transition-state theory on r²SCAN+rVV10 run on bare Mo(110), reaction Al(iBu)3 → Al(iBu)2* + iBu* (Al(iBu)3 = triisobutylaluminium) at a full inhibitor layer of (dimethylamino)trimethylsilane (bound by SiMe3(NMe2) → SiC5H14N* + ½ H2; 2.0 per nm²), less one molecule per cell,, 1.54 nm² cell, gas at 10 Pa (remark: not checked against measurements; with estimated vibrations) finished: log10(r_net / s⁻¹) per site at 150 °C, competing reactions neglected = 4.2, log10(r_net / s⁻¹) per site at 250 °C, competing reactions neglected = 4.1, log10(r_net / s⁻¹) per site at 350 °C, competing reactions neglected = 3.9
transition-state theory on optB88-vdW//r²SCAN+rVV10 run on bare (001) face of TiSi2 in the C54 structure (Strukturbericht notation), reaction [C2H6N]* + Ru(tmm)(CO)3 → [C2H6N]Ru(tmm)(CO)2* + CO (Ru(tmm)(CO)3 = tricarbonyl(trimethylenemethane)ruthenium) at a full inhibitor layer of bis(dimethylamino)dimethylsilane (bound by SiMe2(NMe2)2 → SiC4H12N* + C2H6N*; 1.3 per nm²), 1.57 nm² slab cell, gas phase at 10 Pa (remark: not checked against measurements; a higher saddle may lie on the way; from a constrained structure, not a true saddle; the constraint may raise the top; the slab has a lower form; the true top may be higher; with estimated vibrations) finished: log10(r_net / s⁻¹) per site at 150 °C, competing reactions neglected = -32.6
transition-state theory on rev-vdW-DF2//r²SCAN+rVV10 run on clean Cu(111), reaction Hf(OiPr)4 → C12H27HfO4* + H* (by C-H scission; Hf(OiPr)4 = tetraisopropoxohafnium) at a full inhibitor layer of acetic acid (bound by AcOH → C2H3O2* + ½ H2; 6.7 per nm²), less one molecule per cell,, 1.48 nm² slab cell, gas phase at 10 Pa (remark: not checked against measurements; assumes that the H is carried off; the inhibitors move aside, over an unknown barrier; with estimated vibrations) finished: log10(r_net / s⁻¹) per site at 150 °C, competing reactions neglected = -5.5, log10(r_net / s⁻¹) per site at 250 °C, competing reactions neglected = -5.2, log10(r_net / s⁻¹) per site at 350 °C, competing reactions neglected = -4.9
transition-state theory on optB88-vdW//r²SCAN+rVV10 run on ruthenium (0001) surface with an ordered (2×2) oxygen adlayer in hcp hollows at 1/4 monolayer coverage, reaction MoCl5 → MoCl4* + Cl* at a full inhibitor layer of (dimethylamino)trimethylsilane (bound by SiMe3(NMe2) → SiC3H9* + C2H6N*; 1.1 per nm²), less one molecule per cell,, 1.76 nm² slab cell, gas phase at 10 Pa (remark: not checked against measurements; an unconfirmed saddle; other bonds change too; the product can fall back, so it assumes a further step that takes 1 s; with estimated vibrations) finished: log10(r_net / s⁻¹) per site at 250 °C, competing reactions neglected = 2.0, log10(r_net / s⁻¹) per site at 400 °C, competing reactions neglected = 1.7, log10(r_net / s⁻¹) per site at 550 °C, competing reactions neglected = 1.5
transition-state theory on optB88-vdW//r²SCAN+rVV10 run on hydroxylated m-ZrO2(-111) surface (4.5 bridging OH/nm²), reaction [C4H8O]H* + MoCl5 → [C4H8O]MoCl4* + HCl at a full inhibitor layer of butanal (bound by butanal + H* → C4H9O*; 3.0 per nm²), less one molecule per cell,, 1.33 nm² slab cell, gas phase at 10 Pa (remark: not checked against measurements; other bonds change too; with estimated vibrations) finished: log10(r_net / s⁻¹) per site at 250 °C, competing reactions neglected = 4.1, log10(r_net / s⁻¹) per site at 400 °C, competing reactions neglected = 4.1, log10(r_net / s⁻¹) per site at 550 °C, competing reactions neglected = 4.0
transition-state theory on rev-vdW-DF2//r²SCAN+rVV10 run on bare TiN(100), reaction Ru(acac)2(CO)2 → C12H13O6Ru* + H* (by C-H scission, with the H going to the surface's N; Ru(acac)2(CO)2 = bis(acetylacetonato)dicarbonylruthenium) at a full inhibitor layer of bis(dimethylamino)dimethylsilane (bound by SiMe2(NMe2)2 → SiC4H12N* + C2H6N*; 1.1 per nm²), 1.78 nm² cell, gas at 10 Pa (remark: not checked against measurements; the product can fall back, so it assumes a further step that takes 1 s; with estimated vibrations) finished: log10(r_net / s⁻¹) per site at 150 °C, competing reactions neglected = -25.2, log10(r_net / s⁻¹) per site at 250 °C, competing reactions neglected = -23.9, log10(r_net / s⁻¹) per site at 350 °C, competing reactions neglected = -23.1
transition-state theory on optB88-vdW//r²SCAN+rVV10 run on amorphous SiO2 with 4.1 OH per nm², reaction [C4H12NSi]* + Mo(PhEt)2 → [C4H12NSi]Mo(PhEt)* + PhEt (Mo(PhEt)2 = bis(ethylbenzene)molybdenum) at a full inhibitor layer of bis(dimethylamino)dimethylsilane (bound by SiMe2(NMe2)2 + H* → SiC4H12N* + C2H7N; 2.1 per nm²), 1.45 nm² cell, gas at 10 Pa (remark: not checked against measurements; from a constrained structure, not a true saddle; one patch of a glass that a learned potential made; the slab has a lower form; with estimated vibrations) finished: log10(r_net / s⁻¹) per site at 250 °C, competing reactions neglected = -11.6, log10(r_net / s⁻¹) per site at 350 °C, competing reactions neglected = -9.8
transition-state theory on rev-vdW-DF2//r²SCAN+rVV10 run on Ge(100)-(2×1), with one H on each dimer atom, reaction Ge-H* + aniline → Ge-NHPh* + H2, 1.28 nm² cell, gas at 10 Pa (remark: this method missed its lab check on sticking probabilities; a lower path may exist; with estimated vibrations) finished: log10(r_net / s⁻¹) per site at 150 °C, competing reactions neglected = -18.9, log10(r_net / s⁻¹) per site at 250 °C, competing reactions neglected = -15.4, log10(r_net / s⁻¹) per site at 350 °C, competing reactions neglected = -13.0, log10(r_net / s⁻¹) per site at 450 °C, competing reactions neglected = -11.3
transition-state theory on optB88-vdW//r²SCAN+rVV10 run on Si0.5Ge0.5(100)-2×1 surface with one hydrogen atom bonded to each end of every dimer, reaction Ge-H* + Ru(dmbd)(CO)3 → Ge-Ru(CO)3(dmbd·H)* (Ru(dmbd)(CO)3 = tricarbonyl(2,3-dimethylbutadiene)ruthenium), 1.22 nm² slab cell, gas phase at 10 Pa (remark: r2SCAN+rVV10 missed its lab check on sticking probabilities; one random arrangement of the alloy; the product can fall back, so it assumes a further step that takes 1 s; the saddle may be that of another motion) finished: log10(r_net / s⁻¹) per site at 150 °C, competing reactions neglected = -8.9, log10(r_net / s⁻¹) per site at 250 °C, competing reactions neglected = -9.2, log10(r_net / s⁻¹) per site at 350 °C, competing reactions neglected = -9.9, log10(r_net / s⁻¹) per site at 450 °C, competing reactions neglected = -10.4
transition-state theory on optB88-vdW//r²SCAN+rVV10 run on amorphous Al2O3 surface bearing 7.2 OH groups per nm², reaction O-[C4H12NSi]* + WCl5 → O-WCl4* + [C4H12NSi]Cl at a full inhibitor layer of bis(dimethylamino)dimethylsilane (bound by SiMe2(NMe2)2 + H* → SiC4H12N* + C2H7N; 1.8 per nm²), 1.11 nm² slab cell, gas phase at 10 Pa (remark: not checked against measurements; from a constrained structure, not a true saddle; one patch of a glass that a learned potential made; the slab has a lower form; the true top may be higher; with estimated vibrations) finished: log10(r_net / s⁻¹) per site at 250 °C, competing reactions neglected = 3.7, log10(r_net / s⁻¹) per site at 400 °C, competing reactions neglected = 2.6, log10(r_net / s⁻¹) per site at 550 °C, competing reactions neglected = 1.9
transition-state theory on r²SCAN+rVV10 run on bare NiAl(110), reaction [C4H9S]* + MoCl5 → Cl* + [C4H9S]MoCl4 at a full inhibitor layer of butanethiol (bound by BuSH → C4H9S* + ½ H2; 6.5 per nm²), less one molecule per cell,, 0.92 nm² cell, gas at 10 Pa (remark: not checked against measurements; a lower path may exist; each molecule is taken to wait as the bound ion; from a constrained structure, not a true saddle; the adsorbed precursor is ionized, so this holds only at about one per cell; the reference layer relaxed to a lower form; the top may be a constrained point on the way into the layer; with estimated vibrations) finished: log10(r_net / s⁻¹) per site at 250 °C, competing reactions neglected = -0.6, log10(r_net / s⁻¹) per site at 400 °C, competing reactions neglected = 0.9, log10(r_net / s⁻¹) per site at 550 °C, competing reactions neglected = 0.6
transition-state theory on rev-vdW-DF2//r²SCAN+rVV10 run on bare W(110), reaction CH3S* → CH3* + S* at a full inhibitor layer of methanethiol (bound by MeSH → CH3S* + ½ H2; 8.1 per nm²), 1.48 nm² cell (remark: r2SCAN+rVV10 missed its lab check on layers' densities and losses; a higher saddle may lie on the way; other bonds change too; the product can fall back, so it assumes a further step that takes 1 s; the products may lie far above their lowest places; with estimated vibrations) finished: log10(r_net / s⁻¹) per site at 150 °C, competing reactions neglected = -1.6, log10(r_net / s⁻¹) per site at 250 °C, competing reactions neglected = -1.4, log10(r_net / s⁻¹) per site at 350 °C, competing reactions neglected = -1.2, log10(r_net / s⁻¹) per site at 450 °C, competing reactions neglected = -1.1
transition-state theory on rev-vdW-DF2//r²SCAN+rVV10 run on amorphous Ta2O5 surface bearing 4.7 OH groups per nm², reaction [C2H3O2]H* + Ru(EtCp)2 → [C2H3O2]Ru(EtCp)* + EtCpH (Ru(EtCp)2 = bis(ethylcyclopentadienyl)ruthenium) at a full inhibitor layer of acetic acid (bound by AcOH + OH* → C2H3O2* + H2O; 3.9 per nm²), 1.27 nm² slab cell, gas phase at 10 Pa (remark: not checked against measurements; one patch of a glass that a learned potential made; the reference layer relaxed to a lower form; the slab has a lower form; with estimated vibrations) finished: log10(r_net / s⁻¹) per site at 150 °C, competing reactions neglected = -11.7
transition-state theory on optB88-vdW//r²SCAN+rVV10 run on bare Pt(111), reaction MoCl5 → MoCl4* + Cl* at a full inhibitor layer of pyridine (bound by pyridine → C5H4N* + ½ H2; 4.2 per nm²), less one molecule per cell,, 1.67 nm² cell, gas at 10 Pa (remark: not checked against measurements; an unconfirmed saddle; its electronic state is in doubt; the inhibitors move aside, over an unknown barrier; the product can fall back, so it assumes a further step that takes 1 s; with estimated vibrations) finished: log10(r_net / s⁻¹) per site at 250 °C, competing reactions neglected = 1.0, log10(r_net / s⁻¹) per site at 400 °C, competing reactions neglected = -0.6, log10(r_net / s⁻¹) per site at 550 °C, competing reactions neglected = -2.9
transition-state theory on optB88-vdW//r²SCAN+rVV10 run on clean Co(0001), reaction [C4H9S]* + CoCp2 → C5H5* + [C4H9S]Co(C5H5) (CoCp2 = bis(cyclopentadienyl)cobalt) at a full inhibitor layer of butanethiol (bound by BuSH → C4H9S* + ½ H2; 6.1 per nm²), 1.47 nm² slab cell, gas phase at 10 Pa (remark: not checked against measurements; a structure isn't fully relaxed; an inhibitor lifts off the surface, over an unknown barrier; from a constrained structure, not a true saddle; its electronic state is in doubt; the final products' energy is unknown; with estimated vibrations) finished: log10(r_net / s⁻¹) per site at 150 °C, competing reactions neglected = -52.7, log10(r_net / s⁻¹) per site at 250 °C, competing reactions neglected = -42.8, log10(r_net / s⁻¹) per site at 350 °C, competing reactions neglected = -36.2
transition-state theory on optB88-vdW//r²SCAN+rVV10 run on amorphous HfO2 with 6.7 OH per nm², reaction O-H* + Hf(OiPr)4 → O-Hf(OiPr)3* + iPrOH (Hf(OiPr)4 = tetraisopropoxohafnium) at a full inhibitor layer of bis(dimethylamino)dimethylsilane (bound by SiMe2(NMe2)2 + H* → SiC4H12N* + C2H7N; 1.7 per nm²), 1.19 nm² cell, gas at 10 Pa (remark: not checked against measurements; a surface atom is drawn up, over an unknown barrier; crowded by its periodic images; from a constrained structure, not a true saddle; one patch of a glass that a learned potential made; the top may be a constrained point on the way into the layer; with estimated vibrations) finished: log10(r_net / s⁻¹) per site at 150 °C, competing reactions neglected = -4.4, log10(r_net / s⁻¹) per site at 250 °C, competing reactions neglected = -4.3, log10(r_net / s⁻¹) per site at 350 °C, competing reactions neglected = -4.4